Calculated properties

We ran r2SCAN+D4 on C₂HCl₅ (No. 62) (pressure: 1 GPa) and found that its conduction-band effective mass is 1.94 m_e. When Mg₂HfZrN₄ (No. 10) is calculated with MGGAC (remark: doubtful), the conduction-band effective mass is 0.38 m_e. We ran GFN1-xTB (tight binding) on WMoSSe₃ (No. 6) (+0.8% [010] uniaxial strain) (remark: doubtful: it relaxed to a cell whose proportions differ from the given one's by over 8%) and found that its conduction-band effective mass is 0.87 m_e. We ran r2SCAN+D3(BJ) on AsSe (No. 14) (-2% [010] uniaxial strain) and found that its conduction-band effective mass is 0.62 m_e. When In₆GaAlN₈ (No. 156) is calculated with rSCAN, the conduction-band effective mass is 0.08 m_e. We ran DFT (PBEsol) on orthorhombic-I HfO₂ (applied [001]–[010] shear of +3%) and found that its conduction-band effective mass is 1.17 m_e. We ran SG4 on AgAuSiSSe₂ (No. 4) and found that its conduction-band effective mass is 1.50 m_e. When Ba₅BiSbO₂ (No. 8) is calculated with HSE06 hybrid DFT, the conduction-band effective mass is 0.71 m_e. We ran r2SCAN meta-GGA on Sc₂Hg₃Sb₄ (No. 215) (ε = +3.6% along [110], all other strain components zero) and found that its conduction-band effective mass is 0.10 m_e. When LiInGeSe₄ (No. 82) is calculated with GAM, the conduction-band effective mass is 0.22 m_e. We ran DFT (PBEsol) on CsKCa₂Sb₂ (No. 99) and found that its conduction-band effective mass is 0.60 m_e. When BaLaCuS₂Se (No. 63) is calculated with r2SCAN meta-GGA, the conduction-band effective mass is 0.71 m_e. We ran rVV10 on Rb2HCl (P4/mmm) and found that its conduction-band effective mass is 0.54 m_e. We ran LAK on HfZr₃S₆Se₂ (No. 166) and found that its conduction-band effective mass is 0.35 m_e. When CsBiS₂ (No. 160) (fixed RbBiS₂ cell) is calculated with DFT (PBEsol), the conduction-band effective mass is 0.22 m_e. We ran DFT-LDA on Rb₂SBr₄ (No. 139) (applied [100]–[001] shear of +1.5%) and found that its conduction-band effective mass is 0.70 m_e. We ran HSE06+D3(BJ) on C16H8Se3 (P212121) (on the lattice of C16H8S3) and found that its conduction-band effective mass is 2.52 m_e. We ran rMS-RPBEl on CSe₂ (No. 136) (remark: doubtful) and found that its conduction-band effective mass is 1.12 m_e. When Ba₂ScAgO₄ (No. 123) is calculated with DFT (PBEsol), the conduction-band effective mass is 1.63 m_e. When RaAgSF (No. 129) (+3% [001] uniaxial strain) is calculated with mBJ, the conduction-band effective mass is 0.43 m_e. We ran rVV10 on C11H15CuCl2N2O2 (P1) (at 2 GPa) (remark: doubtful: the cell isn't fully relaxed) and found that its conduction-band effective mass is 3.98 m_e. We ran GFN1-xTB (tight binding) on 6H-SiC (No. 186) (applied [1-100]–[11-20] shear of +2.25%) and found that its conduction-band effective mass is 0.61 m_e. Experiment gives unstrained SiC (6H, P63mc) an electron mass of 0.61 m_e. When Sc₂VPO₈ (No. 119) (pressure: 3 GPa) is calculated with r2SCAN meta-GGA, the conduction-band effective mass is 1.60 m_e. We ran r2SCAN+D4 on C₁₈H₄F₄N₄Se₄ (No. 2) (remark: doubtful) and found that its conduction-band effective mass is 2.09 m_e. When BiPbF₇ (No. 2) is calculated with GLLB-SC, the conduction-band effective mass is 1.02 m_e. We ran r2SCAN+rVV10 on Na2AlH5 (P4/mmm) (+3.6% biaxial strain in the (110) plane, other dimensions held) and found that its conduction-band effective mass is 0.45 m_e. We ran DFT (PBEsol) on Ga3AuO6 (P-1) and found that its conduction-band effective mass is 1.30 m_e. We ran DFT (PBEsol) on GeO₂ (No. 12) (+0.5% [001] uniaxial strain) and found that its conduction-band effective mass is 0.54 m_e. When W₂MoSe₆ (No. 187) (+0.75% isotropic strain within the (0001) plane) is calculated with HSE06+D3 (remark: doubtful), the conduction-band effective mass is 0.65 m_e. When tetragonal pentaerythritol (C₅H₁₂O₄) (pressure: 8 GPa) is calculated with DFT-LDA, the conduction-band effective mass is 0.81 m_e. We ran TPSS on AgHgS (No. 46) and found that its conduction-band effective mass is 0.42 m_e. We ran MVS on HgTl₂PbBr₄ (No. 12) (-1.5% biaxial strain in (100), no Poisson relaxation) and found that its conduction-band effective mass is 0.33 m_e.